Simulation summary

Compound	Space group	Theory	Shear modulus [GPa]	Young's modulus [GPa]	experimental value
InAlTeO6	P321, trigonal	r²SCAN+rVV10	95	244	-
Hf6ZnAl2	I4/mmm, tetragonal	r²SCAN	55	143	-
Ca3Hf2O7	Cmc21, orthorhombic	r²SCAN	79	201	-
K2BaCaNb2O8	P-3m1, trigonal	r²SCAN	23	61	-
Ir5Zn2GaAl2	P4/mmm, tetragonal	GGA-PBEsol	115	299	-
FeB-type YPt	Pnma, orthorhombic	r²SCAN	36	96	-
V2SiO4	Fd-3m, cubic	r²SCAN	105	270	-
Na4Sr4ZrTiO10	P4, tetragonal	r²SCAN	45	111	-
HfMoB2	Amm2	r²SCAN	200	476	-
Ti3SnN	Pm-3m, cubic	r²SCAN	75	193	-
HfTaNb2P3S	P3m1	r²SCAN	118	292	-
YCuGa3	I4mm, tetragonal	r²SCAN	44	115	-
SiO2	Pna21	r²SCAN	35	64	SiO2 (amorphous, fused quartz): Young's modulus = 70 GPa; SiO2 (amorphous, fused silica): shear modulus = 31.2 GPa (listed as c44 of the isotropic solid)
YBe2C4	Cmcm, orthorhombic	GGA-PBEsol	32	88	-
W6RuC7	P-6, hexagonal	r²SCAN	283	686	-
Lu2Hf2Ti2Ga3N3	Cmc21, orthorhombic	r²SCAN	90	223	-